We ran DD-RSH-CAM on Br_O in monoclinic hafnia (on the 4e site with 3 Hf + 1 O neighbours at a mean 2.19 Å) and found that its shortest Br–Hf separation, defect charge +1 is 2.49 Å, its off-center displacement of Br (charge state +1) is 0.80 Å, its shortest Br–Hf separation, defect charge 0 is 2.50 Å, its off-center displacement of Br (charge state 0) is 0.79 Å, its shortest Br–Hf separation, defect charge -1 is 2.44 Å and its off-center displacement of Br (charge state -1) is 1.13 Å.